compound, symmetry, theory, remark, result
Na2O6TeU, "R3, rhombohedral", HSE06, -, calculated least direct gap 2.44 eV; calculated band gap with spin-orbit coupling 2.18 eV; calculated least direct gap with spin-orbit coupling 2.29 eV
BiK3Se6Tm2, "C2/m, monoclinic", HSE06, 4f levels left out, calculated least direct gap 3.56 eV
As5La3O12, "I-43m, cubic", r²SCAN, -, calculated least direct gap 3.51 eV
RbKAgCl3, P21/m, HSE06, -, calculated least direct gap 4.11 eV; calculated band gap with spin-orbit coupling 4.07 eV
NiS8V4, "P63/mmc, hexagonal", HSE06, -, calculated least direct gap 1.02 eV
C2Ca11N10, "P42/mnm, tetragonal", HSE06, -, calculated least direct gap 1.63 eV; calculated band gap with spin-orbit coupling 1.63 eV
AlBeGaSe4, "I-4, tetragonal", HSE06, -, calculated least direct gap 3.31 eV; calculated band gap with spin-orbit coupling 3.06 eV; calculated least direct gap with spin-orbit coupling 3.17 eV
SnTe3Zr, "Pnma, orthorhombic", r2SCAN+rVV10, -, calculated least direct gap 0.39 eV; calculated band gap with spin-orbit coupling 0.21 eV